{"compound": "corundum (alumina)", "system": "Si atom occupying an Al lattice site, charge 0, spin 1/2, about C3 symmetry, nucleus: Si with 3 O at 1.73 Å, part of the defect and with the most spin", "method": "DD-PBE0 on HSE06 geometries", "remark": "this charge is never the stable one; the isotropic part lacks core polarization", "isotropic ²⁹Si hyperfine coupling a [MHz]": -2662, "axial ²⁹Si hyperfine coupling b (A∥ = a + 2b) [MHz]": -46.9}
{"compound": "amorphous In-Ga oxide (In:Ga = 1:5)", "system": "O atom (bonded to 3 In and 1 Ga; 3.67 Å from the defect) at interstitial H (charge +1; as a hydroxyl; nearest metals Ga at 2.3 Å, Ga at 2.4 Å, Ga at 2.5 Å, In at 3.1 Å and In at 3.2 Å)", "method": "LAK on r2SCAN geometries", "remark": "such values missed their lab check; a learned potential made the glass", "quadrupole coupling C_Q of ¹⁷O [MHz]": 2.13}